Simulation summary

Compound	Space group	Case	Method	Remark	Result
4H-silicon carbide	No. 186	Fe_C, Wyckoff 2a site, 4-fold coordinated by Si, mean neighbour distance 1.89 Å	DD-RSH-CAM	this method missed its lab check on levels	zero phonon line (electron capture at charge +2) 1.76 eV; relaxation energy (electron capture at charge +2) 0.41 eV; mean phonon energy (electron capture at charge +2) 66 meV; lower bound on the Huang Rhys factor (electron capture at charge +2) 6.2; classical barrier to nonradiative capture (electron capture at charge +2) 1.11 eV; emission peak if radiative (electron capture at charge +2) 1.35 eV
W in place of one Ru atom 2.1 Å below the Ru(0001) surface	-	-	BEEF-vdW on rescaled rev-vdW-DF2 geometries	the same calculation in rev-vdW-DF2 missed its lab check on pure metals	substitution energy (W taken from solid W, Ru returned to solid Ru) -0.62 eV; segregation energy (from the like site 4.2 Å deep, negative if this site is favored) -0.43 eV
the gas-phase dissociative electron attachment e⁻ + GeCl(NMe2)2 → GeCl(NMe2)⁻ + NMe2	-	-	ωB97M-V//ωB97X-D3(BJ)	not checked against measurements	thermochemical threshold energy at 0 K 0.31 eV
the gas-phase dissociative ionization e⁻ + AlMe3 → AlMe2 + CH3⁺ + 2 e⁻	-	-	B2GP-PLYP-D3(BJ)//ωB97X-D3(BJ)	not checked against measurements	thermochemical threshold energy at 0 K 13.22 eV
InGaZnO4 with an amorphous structure	-	In atom (bonded to 5 O; to 6 O without the defect; 2.32 Å from the defect) at an O vacancy (charge 0; the missing O was bonded to 3 In and 1 Ga; nearest metals Ga at 1.8 Å, In at 2.0 Å, In at 2.3 Å, In at 2.6 Å and Ga at 3.6 Å)	r²SCAN	such values missed their lab check, which had only other elements; a learned potential made the glass; it may ionize in a larger cell	quadrupole coupling C_Q of ¹¹⁵In 264 MHz; field-gradient asymmetry η 0.31
reaction Al(iPr-amd)(C2H5)* → Al(iPr-amd)* + C2H5* on Al/Ni-terminated NiAl(110)	-	iPr-amd: N,N'-diisopropylacetamidinate	RPBE//rev-vdW-DF2	this method puts whole depositions too far uphill	reaction energy (each species adsorbed separately) -0.15 eV
peroxide defect (q = +2) formed by hole self-trapping in amorphous In-Zn oxide with In:Zn = 1:5	-	on atoms within a few Å of an O site at the top of the valence band, originally bonded to Zn at 1.90 Å, Zn at 1.98 Å, Zn at 1.98 Å, Zn at 2.18 Å, Zn at 2.29 Å, Fermi level at the conduction band minimum, against the perfect film	r²SCAN	a learned potential made the glass; not checked against measurements, and a related check on crystals missed; one site in one model; the holes would rather be in the valence band	formation energy (charge +2) 2.31 eV
Si dangling bond with two Ge back bonds and one O back bond near the interface between a HfO2/SiO2 stack and Si0.75Ge0.25(001) strained to the Si lattice constant	-	0.4 Å into the Si0.75Ge0.25 from interface 4, the lower (001) face of Si0.75Ge0.25 against SiO2, total charge 0, reaction: among the atoms of Si-Cl + H2O, a step that breaks Si-Cl and forms Si-O, Hf-Cl and Cl-H	r2SCAN+rVV10	one path at one site in one model; a more direct path may be much lower; not checked against measurements	reverse barrier 1.38 eV